- hexagonal YAgSi in P-62m, no. 189: r²SCAN plasma frequency ω_p 1.31 eV, rms electron group velocity at E_F 3.16 ×10⁵ m/s, ρ_0 × λ 99.5 ×10⁻¹⁶ Ω m², minimum unscreened plasma frequency 0.99 eV, highest plasma frequency ω_p in any direction 1.79 eV, ρ × λ (best axis) 61.5 ×10⁻¹⁶ Ω m²
- cubic Au3Cd in Pm-3m, no. 221: r²SCAN plasma frequency ω_p 8.56 eV, rms electron group velocity at E_F 13.2 ×10⁵ m/s, ρ_0 × λ 9.04 ×10⁻¹⁶ Ω m²
- rhombohedral Y3HfRu4 in R-3m, no. 166: r²SCAN plasma frequency ω_p 5.80 eV, rms electron group velocity at E_F 6.88 ×10⁵ m/s, ρ_0 × λ 10.4 ×10⁻¹⁶ Ω m², minimum unscreened plasma frequency 5.71 eV, highest plasma frequency ω_p in any direction 5.97 eV, ρ × λ (best axis) 9.90 ×10⁻¹⁶ Ω m²
- monoclinic MnAl4 in Cm, no. 8: r²SCAN plasma frequency ω_p 1.57 eV, rms electron group velocity at E_F 2.36 ×10⁵ m/s, ρ_0 × λ 50.6 ×10⁻¹⁶ Ω m², minimum unscreened plasma frequency 1.40 eV, highest plasma frequency ω_p in any direction 1.85 eV, ρ × λ (best axis) 37.2 ×10⁻¹⁶ Ω m²
- orthorhombic MgIn4Sn3 in Immm, no. 71: r²SCAN plasma frequency ω_p 7.43 eV, rms electron group velocity at E_F 11.4 ×10⁵ m/s, ρ_0 × λ 10.9 ×10⁻¹⁶ Ω m², minimum unscreened plasma frequency 6.11 eV, highest plasma frequency ω_p in any direction 8.25 eV, ρ × λ (best axis) 8.76 ×10⁻¹⁶ Ω m²
- tetragonal NiIr8 in I4/mmm, no. 139: r²SCAN plasma frequency ω_p 5.96 eV, rms electron group velocity at E_F 4.24 ×10⁵ m/s, ρ_0 × λ 6.39 ×10⁻¹⁶ Ω m², minimum unscreened plasma frequency 5.87 eV, highest plasma frequency ω_p in any direction 6.12 eV, ρ × λ (best axis) 5.90 ×10⁻¹⁶ Ω m²
- Mn2CoRu in Imm2: r²SCAN plasma frequency ω_p 2.38 eV, rms electron group velocity at E_F 2.53 ×10⁵ m/s, ρ_0 × λ 24.8 ×10⁻¹⁶ Ω m², minimum unscreened plasma frequency 1.85 eV, highest plasma frequency ω_p in any direction 2.95 eV, ρ × λ (best axis) 16.2 ×10⁻¹⁶ Ω m²
- tetragonal RhCu5Au4 in P4/mmm, no. 123: r²SCAN plasma frequency ω_p 5.61 eV, rms electron group velocity at E_F 6.04 ×10⁵ m/s, ρ_0 × λ 10.5 ×10⁻¹⁶ Ω m², minimum unscreened plasma frequency 3.97 eV, highest plasma frequency ω_p in any direction 6.28 eV, ρ × λ (best axis) 8.55 ×10⁻¹⁶ Ω m²
- tetragonal La2AgZn3In4 in P-4m2, no. 115: r²SCAN plasma frequency ω_p 4.47 eV, rms electron group velocity at E_F 7.16 ×10⁵ m/s, ρ_0 × λ 18.1 ×10⁻¹⁶ Ω m², minimum unscreened plasma frequency 4.01 eV, highest plasma frequency ω_p in any direction 4.69 eV, ρ × λ (best axis) 16.4 ×10⁻¹⁶ Ω m²
- orthorhombic IrGa3 in Cmcm, no. 63: r²SCAN plasma frequency ω_p 4.44 eV, rms electron group velocity at E_F 6.32 ×10⁵ m/s, ρ_0 × λ 16.9 ×10⁻¹⁶ Ω m², minimum unscreened plasma frequency 3.37 eV, highest plasma frequency ω_p in any direction 5.02 eV, ρ × λ (best axis) 13.5 ×10⁻¹⁶ Ω m²
- BaAu2BiAs in P21/m: r2SCAN+rVV10 plasma frequency ω_p 3.84 eV, rms electron group velocity at E_F 7.67 ×10⁵ m/s, ρ_0 × λ 27.2 ×10⁻¹⁶ Ω m², minimum unscreened plasma frequency 2.02 eV, highest plasma frequency ω_p in any direction 4.62 eV, ρ × λ (best axis) 18.3 ×10⁻¹⁶ Ω m²
- cubic MoCo2Zn in Fm-3m, no. 225: r²SCAN plasma frequency ω_p 2.72 eV, rms electron group velocity at E_F 3.71 ×10⁵ m/s, ρ_0 × λ 26.1 ×10⁻¹⁶ Ω m², degree of transport spin polarisation 96 %